First-principles data

With rSCAN, we obtain for Be2Ge [Fm-3m] a density of states within about 0.2 eV of the Fermi level of 0.070 states/eV per atom.

Calculations on Hf6RuTeSe [P-6] with LDA yield a density of states within about 0.2 eV of the Fermi level of 0.604 states/eV per atom.

With PBEsol, we obtain for BaCoBi2 [Cmcm] a density of states within about 0.2 eV of the Fermi level of 0.674 states/eV per atom, a spin polarisation near the Fermi level of -9.72 % and a largest spin moment on one atom of 0.354 μB.

With HSE06, we obtain for VWB$_4$ [Pmmm] (+2% uniaxial strain along [100], other dimensions held) a density of states within about 0.2 eV of the Fermi level of 0.309 states/eV per atom, an energy relative to the unstrained cell of 6.829 meV/atom and a uniaxial stress, positive in tension of 12.93 GPa.

Calculations on LuRh$_2$Ni [P4/mmm] with WC yield a density of states within about 0.2 eV of the Fermi level of 1.210 states/eV per atom and a mean Fermi velocity of 3.106 10⁵ m/s.

With HSE06+D3(BJ), we obtain for 2H-NbSe$_2$ (+1.5% uniaxial strain along [1-100]) a density of states within about 0.2 eV of the Fermi level of 0.737 states/eV per atom, an energy relative to the unstrained cell of 1.824 meV/atom and a uniaxial stress, positive in tension of 2.148 GPa.

Calculations on Lu$_6$PdIn$_2$ [P$\bar{6}$2m] with LDA yield a density of states within about 0.2 eV of the Fermi level of 1.301 states/eV per atom.

With r²SCAN+D3(BJ)+SOC, we obtain for Hf2Ge [I4/mcm] (-3% uniaxial strain along [110]) (remark: doubtful) a density of states within about 0.2 eV of the Fermi level of 0.361 states/eV per atom.

With r2SCAN, we obtain for MoNi4Cu [I422] a density of states within about 0.2 eV of the Fermi level of 0.942 states/eV per atom.

With r²SCAN+SOC, we obtain for ordered BaSi$_{0.25}$Ge$_{0.75}$ [Cm] a density of states within about 0.2 eV of the Fermi level of 0.283 states/eV per atom.

Calculations on TiPd [P4/mmm] with SCAN yield a density of states within about 0.2 eV of the Fermi level of 1.223 states/eV per atom and a mean Fermi velocity of 3.659 10⁵ m/s.

With PBEsol, we obtain for Rb$_2$N$_2$F [C2/m] (+3.6% shear strain between [001] and [010]) a density of states within about 0.2 eV of the Fermi level of 0.477 states/eV per atom, an energy relative to the unstrained cell of 1.080 meV/atom and a shear stress of 0.455 GPa.